crystal	case	method	remark	result
amorphous In-Zn oxide (In:Zn = 1:3)	O atom (bonded to 2 In and 2 Zn; 3.97 Å from the defect) at interstitial H (charge -1; as H on metal; nearest metals Zn at 1.8 Å, Zn at 1.9 Å, In at 2.1 Å, Zn at 2.9 Å and Zn at 3.0 Å)	r²SCAN	such values missed their lab check; a learned potential made the glass; usually not the lowest form at this charge; the sign means little, as η is near 1	oxygen-17 quadrupolar coupling C_Q 3.00 MHz; electric-field-gradient (EFG) asymmetry η 0.96
a-InGaZnO4	O atom (bonded to 2 Ga and 1 Zn; to 2 Ga and 2 Zn without the defect; 3.36 Å from the defect) at interstitial H (charge +1; as a hydroxyl; nearest metals Ga at 2.4 Å, Ga at 2.7 Å, Zn at 2.7 Å, Ga at 2.8 Å and Ga at 3.2 Å)	LAK on r²SCAN geometries	such values missed their lab check; a learned potential made the glass; includes a lasting rearrangement of the glass	oxygen-17 quadrupolar coupling C_Q -2.47 MHz
hydroxylated monoclinic HfO2 (-111) facet with 2.3 terminal OH and 2.3 μ-OH groups per nm²	C atom (bonded to 2 H, C and Al; C-C 1.54 Å, C-Al 2.01 Å) of intact adsorbed AlEt3, coverage 0.76 × 10¹⁴ cm⁻²	r²SCAN on r²SCAN+rVV10 geometries	a bond of the surface opens	C Bader charge (ground state) -0.55 e; Bader charge on core-ionised C, counting the hole's positive charge -1.30 e; Bader electrons gained by the adsorbate upon core-hole creation (overestimates the charge transfer) 0.14
substitutional Sb on Si sites at the (112)[1-10] symmetric tilt grain boundary of C11b-MoSi2	solute on a boundary-plane Si site, areal density one per 0.82 nm²	r²SCAN	not checked against measurements; the solute relaxes over 1 Å off that site	energy change on moving the solute from a substitutional site in bulk MoSi2 to the segregation site -0.90 eV